Calculated properties

Formula; Space group; Case; Method; Remark; Result; observed
NbCo2Li3O6; C2/m, #12; -; MACE-MPA-0 (machine-learned potential); -; volume 10 Å³/atom; -
PbAl2SrO6; P4/mmm, #123; at 8 GPa; PBEsol; -; change in volume -4.411 %; -
PbSi2; P3m1, #156; -; PBEsol; -; bulk modulus 57 GPa; -
AlMgSe2I; P2/m, #10; -; PBEsol; -; volume 27 Å³/atom; -
ordered WS1.5Se0.5; Cm, #8; -1.5% uniaxial strain along [010]; MACE-MPA-0+D3(BJ) (machine-learned potential); -; "energy relative to the unstrained cell 3.050 meV/atom; uniaxial stress, positive in tension -3.594 GPa"; -
zinc-blende CdS; -; -; r2SCAN; -; bulk modulus 61 GPa; CdS (hexagonal, P63mc): bulk modulus = 59 GPa (polycrystal, 293 K)
Y3In2BN6; P4mm; -; PET-OMAD-S (machine-learned potential); -; lowest optical phonon at the zone centre (negative if imaginary) -487.1 cm⁻¹; -
CoNi2Cu; R3m; +2.4% uniaxial strain along [11-20]; r2SCAN+rVV10; -; calculated band gap 0.0 eV; -
Mg3SeTe2; P3m1, #156; -; PET-OMAD-S+D3(BJ) (machine-learned potential); -; bulk modulus 41 GPa; -
Sn2GeSi5; Pm; +4.5% biaxial strain in the (100) plane; PBE; -; calculated band gap 0.0 eV; -
Ir6Fe3GeSi2; P-3m1, #164; on the lattice of Fe3Co6GeSi2; PBE; -; magnetic moment 0.8 μB/atom; -
TiSi; Cmmm; +3% biaxial strain in the (001) plane, other dimensions held; LDA; without LO-TO splitting; highest zone-center phonon 339 cm-1; -
Al2B2N3P; Pmm2, #25; -; PBE+D3; -; electron effective mass 0.43 m_e; -
L12 PtNi3; Pm-3m, #221; -; PBE; -; bulk modulus 204 GPa; -
Mo5Ta; Cmmm, #65; +1% biaxial strain in the (001) plane; vdW-DF-cx; doubtful: the average over energy may be far from the value at the Fermi level itself, and can even change the other way; density of states within about 0.2 eV of the Fermi level 0.544 states/eV per atom; -
aurivilliusite (Hg2OI); -; +1.6% uniaxial strain along [100], other dimensions held; optB88-vdW; -; calculated band gap 0.7 eV; -